DFT results

MnFe7 (Fm-3m)
functional: LDA
density of states within about 0.2 eV of the Fermi level: 1.648 states/eV per atom
largest spin moment on one atom: 0.000 μB
spin polarisation near the Fermi level: -24.63 %

BiVBaO6 (#149)
functional: r²SCAN+D3(BJ)-ATM
volume: 15.5 Å³ per atom

Cd3STe2 (Cmc21)
functional: r2SCAN
lowest optical phonon at the zone centre (negative if imaginary): 31.55 cm⁻¹
mean lattice thermal conductivity at 300 K: 3.852 W/(m K)
mean lattice thermal conductivity at 300 K with a single isotope of each element: 3.904 W/(m K)

Al4NP2As (#160), under 6 GPa pressure
functional: PBEsol
lowest optical phonon at the zone centre (negative if imaginary): 57.60 cm⁻¹

Y2SbTe (P4/mmm)
functional: PBEsol
elastic constant C13: 14.27 GPa
elastic constant C33: 177.8 GPa
elastic constant C44: 21.94 GPa
Drude plasma energy (mean over directions): 4.415 eV
Drude plasma energy (in the basal plane): 4.393 eV
Drude plasma energy (along c): 4.460 eV

GaKPo2 (#140)
functional: HISS
volume: 34.9 Å³ per atom

HfSi5C6 (#146), under biaxial strain of -1.5% in the (0001) plane
functional: r2SCAN
volume: 10.9 Å³ per atom

YRuIn5 (P4/mmm)
functional: HSE06
energy of formation: -0.40 eV per atom

PtNb7 (#139)
functional: HSE06
volume: 17.3 Å³ per atom

Ga2B5N6P (#160)
functional: PET-MAD-S 1.6 (machine-learned potential)
volume: 8.2 Å³ per atom

BiSb3O2Se4 (#8)
functional: PBEsol
hole mass (harmonic mean over directions): 0.450 m_e
highest zone-centre vibration of the computed cell: 449.2 cm⁻¹

AuCuRuV (#47)
functional: r2SCAN
remark: doubtful
lowest optical phonon at the zone centre (negative if imaginary): 108.2 cm⁻¹